{"compound": "Co2Ga2Sr", "space_group": "P4/nmm", "method": "HSE06", "electronic DOS in a window of about ±0.2 eV centered on the Fermi energy [states/eV per atom]": 0.464}
{"compound": "Mo5Nb", "space_group": "C2/m", "method": "WC", "electronic DOS in a window of about ±0.2 eV centered on the Fermi energy [states/eV per atom]": 0.540}
{"compound": "(11-20)-oriented CoMo2NiSi2 surface", "space_group": "R3m", "system": "5.8 Å film", "method": "LDA", "electronic DOS in a window of about ±0.2 eV centered on the Fermi energy [states/eV per atom]": 0.932}
{"compound": "Ba2NiP", "space_group": "R3m", "system": "(11-20) surface, 8.2 Å film", "method": "PBEsol", "electronic DOS in a window of about ±0.2 eV centered on the Fermi energy [states/eV per atom]": 0.581}
{"compound": "Ta2Nb2Ru", "space_group": "I4/mmm", "system": "(110) surface, 6.8 Å film", "method": "PBEsol", "electronic DOS in a window of about ±0.2 eV centered on the Fermi energy [states/eV per atom]": 0.929}
{"compound": "(10-10)-oriented GeHfRh surface", "space_group": "P-62m", "system": "17.0 Å film", "method": "r²SCAN+SOC", "electronic DOS in a window of about ±0.2 eV centered on the Fermi energy [states/eV per atom]": 0.579}
{"compound": "CrB-type VB", "space_group": "Cmcm", "system": "(100) surface, 6.0 Å film", "method": "LDA", "electronic DOS in a window of about ±0.2 eV centered on the Fermi energy [states/eV per atom]": 0.823}
{"compound": "(10-10)-oriented Au3Cu surface", "space_group": "P63/mmc", "system": "9.7 Å film", "method": "WC", "remark": "doubtful", "electronic DOS in a window of about ±0.2 eV centered on the Fermi energy [states/eV per atom]": 0.289}
{"compound": "Ti2C", "system": "(100) film, about 10 Å thick, with Ta for the outermost Ti", "method": "rMS-RPBEl", "electronic DOS in a window of about ±0.2 eV centered on the Fermi energy [states/eV per atom]": 0.705}
{"compound": "(101)-oriented Ca2Rh surface", "space_group": "I4/mcm", "system": "9.2 Å film", "method": "PBEsol", "electronic DOS in a window of about ±0.2 eV centered on the Fermi energy [states/eV per atom]": 0.669}
{"compound": "(001)-oriented N2OZr6 surface", "space_group": "Pnnm", "system": "14.6 Å film", "method": "r2SCAN", "electronic DOS in a window of about ±0.2 eV centered on the Fermi energy [states/eV per atom]": 0.590}
{"compound": "tin carbide", "space_group": "R-3m", "method": "r²SCAN+rVV10", "electronic DOS in a window of about ±0.2 eV centered on the Fermi energy [states/eV per atom]": 0.097}
{"compound": "IrNiSrZn", "system": "thin (11-20)-oriented layer, about 8 Å thick, with Pt for the outermost Ir", "method": "r²SCAN-L", "electronic DOS in a window of about ±0.2 eV centered on the Fermi energy [states/eV per atom]": 0.672}
{"compound": "(11-20)-oriented OZr3 surface", "space_group": "P6322", "system": "8.4 Å film", "method": "PBEsol", "electronic DOS in a window of about ±0.2 eV centered on the Fermi energy [states/eV per atom]": 1.138}
{"compound": "Ga5PtSc3", "space_group": "P-62m", "method": "PBEsol", "electronic DOS in a window of about ±0.2 eV centered on the Fermi energy [states/eV per atom]": 0.252, "shear modulus (VRH average) [GPa]": 72.27, "Young's modulus (Voigt–Reuss–Hill average) [GPa]": 178.2, "elastic constant C11 [GPa]": 192.4, "elastic constant C12 [GPa]": 60.30, "elastic constant C13 [GPa]": 76.08}
{"compound": "Al3Ge2Sc2", "system": "thin (100)-oriented layer, about 10 Å thick (on the ordered crystal's own axes), with Ga for the outermost Al", "method": "mBEEF", "electronic DOS in a window of about ±0.2 eV centered on the Fermi energy [states/eV per atom]": 0.497}